According to rev-vdW-DF2, dissociation of adsorbed HCHO into CH₂* and O* on Si-terminated t-MoSi₂(112) (tetragonal) (remark: the surface itself rearranges) has a C-O distance in the transition state (breaking bond) of 1.99 Å, a magnitude of the transition state's imaginary frequency (rigid slab) of 427 cm-1, a net Bader charge on the adsorbate in the transition state of -1.91 e and a zero-point correction to the forward barrier of -0.09 eV. According to ωB97M-V without VV10//ωB97X-D3(BJ), gaseous SnF2(OH) (name: difluoro(hydroxo)tin) (remark: not checked against measurements) has a mean static electronic polarizability of 6.41 Å³. At the r²SCAN level, Ba1 Cu2 Ga1 [R-3m, no. 166] (at the r2SCAN equilibrium geometry) shows a ballistic conductance per area (across the (0001) plane) of 0.189 ×10¹⁵ S/m², a ballistic conductance per area (across the (10-10) plane) of 0.629 ×10¹⁵ S/m², a ballistic conductance per area (across the (11-20) plane) of 0.609 ×10¹⁵ S/m² and a ballistic conductance per area (across the (10-11) plane) of 0.619 ×10¹⁵ S/m². At the harmonic transition-state theory on RPBE//rev-vdW-DF2 level, CH₃NC(CH₃)NC(a) → CH₂NC(CH₃)NC(a) + H(a) on CoSi(100)-Co/Si shows a log10 of the forward rate constant in s⁻¹ (200 °C) of 5.0, a log10 of the forward rate constant in s⁻¹ (300 °C) of 6.2, a log10 of the forward rate constant in s⁻¹ (400 °C) of 7.1 and a log10 of the backward rate constant in s⁻¹ (300 °C, per site at unit coverages) of 8.9. According to r2SCAN on r2SCAN+rVV10 geometries, an O atom (in CO; bonded to C; accepting an H bond from N) of reacted CO (turned into CH2NO (with NH2 from the slab, on Si)) on silicon (100) surface (2×1) whose dimers each carry one hydrogen atom and one NH₂ group, with all the groups on the same side of the row (surface concentration Γ = 0.85 nm⁻²) (remark: other products may be lower; less sure, as electrons probably drifted into a level that the hole pulls down) has a Bader charge of O (with the core hole, counting its charge) of -0.71 e and an adsorbate's gain of Bader electrons with the core hole (which overstates the charge transfer) of 0.54. At the LAK on r2SCAN geometries level, an In atom (neighbours O at 2.01, 2.06, 2.14, 2.26, 2.36 and 2.51 Å; nearest metal Ga at 3.01 Å; 5.23 Å from the defect) at an O vacancy (charge +1; the missing O was bonded to 2 Ga and 1 Zn; nearest metals Ga at 1.8 Å, Ga at 2.0 Å, Zn at 2.5 Å, Zn at 3.1 Å and In at 3.3 Å) in a-InGaZnO₄ model prepared by cooling at 270 K/ps (remark: a learned potential made the glass; this form is never the stable one in HSE06) shows a net s spin on the atom (in its PAW sphere) of 0.001 electrons, a net p spin on the atom (in its PAW sphere) of 0.001 electrons and a net d spin on the atom (in its PAW sphere) of 0.000 electrons. At the HSE06-D3(BJ)//r2SCAN+rVV10 level, the reaction Hf(NO3)4 → Hf(NO3)3* + NO3* on Cu₂O(100) with 5.6×10¹⁴ cm⁻² bridging OH (copper native oxide model) (1.43 nm² supercell) (remark: not checked against measurements) shows a reaction energy (from the separated reactants to the adsorbed products, with the surface annealed) of -1.43 eV. At the HSE06 level, antisite nitrogen on the boron sublattice in zinc-blende BN (minimum-energy configuration at every charge state) (remark: not checked against measurements) shows a change in formation energy at a hydrostatic volume change of -1.5% (charge +1, Fermi level at the valence band top) of 51 meV, a change in formation energy at a hydrostatic volume change of +1.5% (charge +1, Fermi level at the valence band top) of -52 meV, a change in formation energy at -2% biaxial strain in the (001) plane in the most favourable orientation (charge +1, Fermi level at the valence band top) of 202 meV, a change in formation energy at +2% biaxial strain in the (001) plane in the most favourable orientation (charge +1, Fermi level at the valence band top) of 65 meV, a change in formation energy at -1% strain under uniaxial stress along [110] in the most favourable orientation (charge +1, Fermi level at the valence band top) of 4 meV and a change in formation energy at +1% strain under uniaxial stress along [110] in the most favourable orientation (charge +1, Fermi level at the valence band top) of -57 meV. At the HSE06//r2SCAN+rVV10 level, AlN(10-10), with one NH2 on each top Al and one H on each top N, after adsorbing 6.5 HCl per nm² (0.93 nm² surface cell) shows a shift of the vacuum level from the unmodified surface (against the potential deep in the slab) of 0.64 eV. According to RPBE on r2SCAN geometries, Mo substituting for Ti at the (001) stacking fault in Si2 Ti1 [Fddd, no. 70] (1/4[110] translation, with b the shortest axis and c the longest) (remark: not checked against measurements) has a segregation energy (on the site nearest the fault plane, negative if bound) of -0.071 eV. At the scalar-relativistic MP2 level, a two-atom system of uncharged Cr and Zn in free space (energies in the center-of-mass system, collision at zero impact parameter, lowest state found) (remark: not checked against measurements; less sure, as one determinant describes the pair poorly) shows a distance of closest approach (at 30 eV) of 1.258 Å. According to harmonic transition-state theory on optB88-vdW//rev-vdW-DF2, the reaction Ir(C2H4)2(acac)* → Ir(CH3C(O)CC(CH3)O)(C2H4)2* + H* on Ir(211) (acac: acetylacetonate) (remark: the same calculation in rev-vdW-DF2 missed its lab check on barriers; it probably has a faster way to split) has a log10 of the forward rate constant in s⁻¹ (200 °C) of 6.4, a log10 of the forward rate constant in s⁻¹ (300 °C) of 7.8, a log10 of the forward rate constant in s⁻¹ (400 °C) of 8.8, a log10 of the backward rate constant in s⁻¹ (300 °C, per site at unit coverages) of -6.9 and a log10 of the reaction probability per collision from the gas (300 °C) of 0.0. According to ωB97M-V//ωB97X-D3(BJ), the dissociation of CCl₃Br⁻ into CCl₃ and Br⁻ in the gas phase (remark: not checked against measurements) has a dissociation energy at 0 K of 0.37 eV. At the transition-state theory on ωB97M-V//r2SCAN+rVV10 level, H2O adsorbed on a full inhibitor layer of butanethiol (bound by BuSH + OH* → C4H9S* + H2O; 4.1 per nm²) on amorphous WO3 with 4.1 OH per nm² (a model of tungsten's native oxide) (1.46 nm² cell, gas at 10 Pa) (remark: r2SCAN+rVV10 missed its lab check on layers' densities and losses; one patch of a glass that a learned potential made) shows a log10 of the equilibrium fractional coverage by the intact molecule, ignoring reactions (250 °C) of -6.7. At the PBEsol level, boron interstitial migration in zircon-type ZrSiO₄ (path: the lowest for long-range travel along one line, charge +3) (remark: not checked against measurements) shows a migration barrier of 0.55 eV, a migration volume (positive if pressure raises the barrier) of 1.7 Å³, a slope of the migration barrier with tensile biaxial strain in the (001) plane of -48 meV/%, a slope of the migration barrier with tensile strain under uniaxial stress along [100] (minimum over orientations) of -31 meV/% and a slope of the migration barrier with tensile strain under uniaxial stress along [100] (maximum over orientations) of -14 meV/%. According to r²SCAN, substitutional hydrogen in cubic diamond (C) (q = -1, 2 unpaired spins, H relaxed off-site) has a displacement of H from the lattice site of 0.60 Å. At the CCSD(T)//ωB97X-D3(BJ) level, dissociative electron attachment to gas-phase POCl₂ yielding PCl₂⁻ + O (remark: not checked against measurements) shows a thermochemical threshold energy at 0 K of 3.17 eV. According to LDA, a parallel bilayer of WS2 on MoS2 in AbA AbA stacking (sites lettered from the bottom, anions in capitals, strained to a common lattice) (remark: not checked against measurements) has an energy relative to AbA BcB stacking of 65.78 meV per unit cell, an interlayer spacing between the facing atomic planes of 3.667 Å and an electrostatic potential step (vacuum above minus below) of 14.5 mV. At the r2SCAN on HSE06 geometries level, Sn on Si's site next to interstitial O in alpha-quartz SiO2 [P3221] (charge +1, spin 1/2, about C1 symmetry, nucleus: Sn with 5 O at 1.88 to 2.24 Å, part of the defect, 2.2 Å from the atom with the most spin) shows a net spin on the atom (in its Voronoi cell) of -0.003 electrons. According to r2SCAN+rVV10, B-substituted polar orthorhombic Hf₀.₅Zr₀.₅O₂ with B on 6.25% of cation sites and 1.56% of the O sites vacant to compensate it (unstressed, disorder represented by a single Hf₁₅Zr₁₅B₂O₆₃ quasirandom cell) has a volume per cation site of 33.49 Å³ and a mean polar displacement of the anions from their fluorite sites of 0.251 Å. At the r2SCAN-D4//ωB97X-D3(BJ) level, the gas-phase dissociative ionization e⁻ + Se(NMe2)2 → Se(NMe2)⁺ + NMe2 + 2 e⁻ (remark: not checked against measurements) shows a thermochemical threshold energy at 0 K of 9.31 eV. According to RPBE on r2SCAN+rVV10 geometries, single Rh atom on freestanding pristine monolayer GaS (remark: not checked against measurements; may not be converged; a trap on the path costs more to leave) has a barrier to pass through the sheet from where it lands of 0.28 eV. At the r2SCAN-D4//PBE0-D3(BJ) level, the gas-phase reaction GeCl2(PMe3) → GeCl2 + PMe3 (remark: not checked against measurements) shows a bond dissociation enthalpy at 298 K of 116.3 kJ/mol. According to r²SCAN, a substitutional fluorine impurity (F_O) in amorphous In-Ga-Zn-O of composition In:Ga:Zn = 4:1:1 (averaged across sites) (remark: a learned potential made the glass; not checked against measurements; the sites that gave a value needn't be typical) has a reaction energy of filling the O vacancy (negative if favourable) (from ½F2, charge 0 when empty and +1 when filled, Fermi level at the conduction band minimum) of -5.11 eV and a reaction energy of filling the O vacancy (negative if favourable) (from ½F2, charge +2 when empty and +1 when filled, Fermi level at the conduction band minimum) of -4.05 eV. According to RPBE//rev-vdW-DF2, H₂* dissociation to 2 H* on CH₂CHCHCH₂/Ru(0001) at a coverage of 2.0 CH₂CHCHCH₂/nm² (surface cell area 1.02 nm²) has a reverse activation barrier from the separately adsorbed products of 0.68 eV, an energy of the transition state relative to the gas-phase reactant of -0.17 eV and an energy of the transition state less that on the clean surface, both relative to the gas of 0.08 eV. At the transition-state theory on r2SCAN+rVV10 level, the reaction O-H* + SiH4 → O-SiH3* + H2 on a-Al₂O₃ slab with 7.2 surface OH per nm² (supercell area 1.11 nm², p_gas = 10 Pa) (remark: this method missed its lab check on sticking probabilities; a higher saddle may lie on the way; an unconfirmed saddle; an upper limit; from a constrained structure, not a true saddle; one patch of a glass that a learned potential made; other bonds change too; the slab has a lower form) shows a log10 of the reverse rate constant in s⁻¹ (250 °C) of 0.8 and a log10 of the reaction probability per collision (250 °C) of -6.4. According to a collision-limit estimate on PBE0-D3(BJ), the gas-phase reaction SbMe2(NEtMe) → SbMe2 + NEtMe (remark: not checked against measurements) has a log10 of an upper bound on the high-pressure rate constant in s⁻¹ (200 °C) of -3.2, a log10 of an upper bound on the high-pressure rate constant in s⁻¹ (300 °C) of 0.7 and a log10 of an upper bound on the high-pressure rate constant in s⁻¹ (400 °C) of 3.5. According to scalar-relativistic r2SCAN, an isolated pair of neutral Ti and Pb atoms (lowest electronic state found) has an energy of the next electron configuration found above the lowest (1.1 Å apart) of 0.26 eV, an energy of the next electron configuration found above the lowest (1.2 Å apart) of 0.40 eV, an energy of the next electron configuration found above the lowest (1.3 Å apart) of 0.16 eV, an energy of the next electron configuration found above the lowest (1.4 Å apart) of 0.01 eV, an energy of the next electron configuration found above the lowest (1.5 Å apart) of 0.69 eV and an energy of the next electron configuration found above the lowest (1.6 Å apart) of 0.40 eV. According to r2SCAN + T-matrix and Boltzmann transport, interstitial magnesium in zinc-blende InP [F-43m, no. 216] (charge +2, defect conc. 1E20 cm-3, w/o free-carrier scattering) (remark: this method missed its lab check on dopants that give free carriers; the defect's scattering is probably a little low) has a lattice thermal conductivity at 300 K (free paths limited by boundaries to 20 nm) of 3.51 W/(m K), a lattice thermal conductivity at 300 K (free paths limited by boundaries to 100 nm) of 7.73 W/(m K) and a lattice thermal conductivity at 300 K (free paths limited by boundaries to 1000 nm) of 17.1 W/(m K). According to r²SCAN, the bcc Ta Σ33(714)[11-2] STGB (remark: not checked against measurements) has a work of cleaving the perfect crystal on the boundary's planes of 5.58 J/m². According to optB88-vdW//rev-vdW-DF2, the reaction Rh(Cp)* + H* → Rh* + CpH* on Rh(111) (remark: the same calculation in rev-vdW-DF2 missed its lab check; the path may rise further; a lower path, on which other bonds change too, may exist; only an estimate, as no saddle converged) has an activation barrier from the separately adsorbed reactants of 1.65 eV. According to r2SCAN-D4//ωB97X-D3(BJ), the gas-phase dissociative ionization e⁻ + Ir(allyl)(CO)3 → Ir(CO)3 + allyl⁺ + 2 e⁻ (remark: not checked against measurements) has a thermochemical threshold energy at 0 K of 10.93 eV.